| Crystal | Case | Functional | Remark | Result |
|---|---|---|---|---|
| the reaction WCl6(g) + 2 SiCl4(g) + 7 H2(g) → WSi2(s) + 14 HCl(g) | - | RPBE//rev-vdW-DF2 | this method missed its lab check, putting depositions too far uphill | reaction energy without zero-point or thermal corrections 5.33 eV; ΔG at 200 °C with each gas at 1 bar 2.21 eV; ΔG at 300 °C with each gas at 1 bar 1.56 eV; ΔG at 400 °C with each gas at 1 bar 0.92 eV |
| reaction Al(CH3)3* → Al(CH3)2* + CH3* on Al-terminated RuAl(100) precovered with 6.5 CH3 per nm² | surface cell area 1.07 nm² | harmonic transition-state theory on optB88-vdW//rev-vdW-DF2 | the same calculation in rev-vdW-DF2 missed its lab check on clean surfaces' barriers; the layer rearranges into a higher form than its reference, and a lower one may exist; only an estimate, as no saddle converged; may be too fast, as any rise to the separated fragments isn't counted | log10(k1/s⁻¹), forward step, T = 200 °C -4.0; log10(k1/s⁻¹), forward step, T = 300 °C -1.6; log10(k1/s⁻¹), forward step, T = 400 °C 0.1; log10 of the reactive sticking coefficient at 300 °C, neglecting site blocking by the layer -14.4 |